Computed values

[SevenNet-l3i5+D3(BJ) (machine-learned potential)] tetragonal ordered In0.8Ga0.2As (space group #82): volume per atom = 27.4 Å³ per atom
[DFT-r2SCAN] tetragonal RbMgCuTe2 (space group #119), ε_[110] = +2%, uniaxial: volume per atom = 30.3 Å³ per atom
[DFT-r2SCAN] HfCoNiSi3 (space group R3m), +1.5% biaxial strain in the (0001) plane: volume per atom = 14.6 Å³ per atom
[SevenNet-0 (machine-learned potential)] monoclinic PtRuNiSi3 (space group #6) (remark: doubtful: it relaxed to a cell whose proportions differ from the given one's by over 8%): volume per atom = 13.3 Å³ per atom
[MS-B86bl] cubic P4SiSe8 (space group #216): volume per atom = 24.4 Å³ per atom
[DFT-PBEsol] tetragonal SrNbAsO2 (space group #123): volume per atom = 17.1 Å³ per atom
[r2SCAN+D3(BJ)] monoclinic C2H8MgN2O4Se2 (space group #14), external pressure of 8 GPa: volume per atom = 9.6 Å³ per atom
[DFT-PBEsol] monoclinic Si4CSn3 (space group #8), external pressure of 1.5 GPa: volume per atom = 20.9 Å³ per atom
[DFT-r2SCAN] orthorhombic Sc2MnCuSi4 (space group #38), under biaxial strain of +2.4% in the (001) plane: volume per atom = 14.9 Å³ per atom
[BEEF-vdW] orthorhombic Ti3Nb3Ge4 (space group #38), under biaxial strain of +2% in the (001) plane: volume per atom = 16.9 Å³ per atom
[DFT-PBEsol] tetragonal HfZr2NbSe8 (space group #139): volume per atom = 22.3 Å³ per atom
[N12] rhombohedral In4BNP4 (space group #160), ε_[0001] = -3.6%, uniaxial: volume per atom = 19.9 Å³ per atom